Simulation summary

B3LYP-D4/C-PCM gives the first transition state in the aqueous oxidation of the Si-Si bond of Si(OH)3-SiH3 (a cluster model of silicon) by H2O2 with F⁻ (3 further explicit waters, etchant at 1 mol/L, its parts already together, multistep oxidation; at this point: Si-O forms and 2 H transfers) a Si-Si distance (bond to the leaving group) of 2.356 Å, a magnitude of the imaginary frequency of 525 cm-1, a Si-O distance (forming bond) of 2.007 Å and an angle between the forming bond and the bond to the leaving group of 82 degrees.
r2SCAN + harmonic transition-state theory gives an undercoordinated C atom substituting for Si in the topmost layer and bonded only to three C near the boundary between SiO2 and the polar faces of 4H-SiC (model 4) (0.9 Å into the 4H-SiC from interface 1, the Si face, (0001), of 4H-SiC against SiO2, total charge -1, reaction: C-H + H in a bond of the channel → bare C + H2) (remark: one path at one site in one model; the bonds that change differ from those named; only H's modes are counted; no tunnelling; the same calculation in HSE06 missed its lab check) a kinetic isotope effect on the forward rate, hydrogen over deuterium (at 125 °C) of 5.0, a kinetic isotope effect on the forward rate, hydrogen over deuterium (at 400 °C) of 2.5, a kinetic isotope effect on the reverse rate, hydrogen over deuterium (at 125 °C) of 2.1 and a kinetic isotope effect on the reverse rate, hydrogen over deuterium (at 400 °C) of 2.0.
r2SCAN+rVV10//rev-vdW-DF2 gives the reaction COOH* → CO2* + H* on Si-terminated tetragonal MoSi2(112) (remark: the same calculation in rev-vdW-DF2 missed its lab check) an activation barrier from the adsorbed reactant of 0.22 eV.
rev-vdW-DF2 gives a layer of N adatoms on the Si-terminated HfSi(210) surface (b < c < a setting) (1.07 nm² of surface per periodic cell) (remark: not checked against measurements; the surface itself rearranges; lies above a mixture of thinner and denser layers in rev-vdW-DF2) a mean formation energy per adsorbate (9.4 per nm², against N2(g)) of -1.14 eV.
r2SCAN gives an H atom (of a hydroxyl; nearest O at 0.973 and 2.29 Å; its O has In at 2.21 Å (which has 6 O), In at 2.25 Å (6 O), In at 2.41 Å (7 O)) at interstitial H (charge +1; as a hydroxyl; nearest metals In at 2.7 Å, In at 2.8 Å, In at 2.8 Å, Ga at 3.0 Å and In at 3.2 Å) in non-crystalline In-Ga oxide of metal composition In:Ga = 3:1 (remark: such values missed their lab check, which had only other elements; a learned potential made the glass; includes a lasting rearrangement of the glass) a quadrupole coupling C_Q of ²H of 0.278 MHz and a field-gradient asymmetry η of 0.02.
RPBE//ωB97M-V predicts that the gas-phase reaction AlH2F → AlF + H2 (remark: the same calculation in ωB97M-V missed its lab check on main-group barriers) has an activation enthalpy at 298 K (one step) of 303.6 kJ/mol.
PBEsol predicts that La/Al co-doped SrTiO3 perovskite (1 La replacing Sr and 1 Al replacing Ti per 4 f.u.) (lowest arrangement found, (001) film clamped to the lattice of LaNiO3, space group P2, pseudocubic axes a ≤ b) (remark: not checked against measurements; for one orientation of the dopants; omits the quantum motion that keeps real SrTiO3 non-polar; includes local shifts around the defects) has a mean polar displacement of Ti along a of 0.000 Å, a mean polar displacement of Ti along b of 0.000 Å, a mean polar displacement of Ti along c of 0.005 Å and an ionic polarization from formal charges of 0.5 μC/cm².
B3LYP-D4/C-PCM with no outer waters gives the neutral complex [ReO2(O2)(OH)(H2O)] in water (roughly octahedral, singlet, ligand bound by 2 O; ligand, in any protonation state: peroxide) a shortest bond length from Re to the ligand's O of 1.896 Å, a longest bond length from Re to the ligand's O of 1.979 Å, a shortest bond length from Re to oxo of 1.694 Å, a longest bond length from Re to oxo of 1.715 Å, a bond length from Re to hydroxide of 1.877 Å and a bond length from Re to water of 2.414 Å.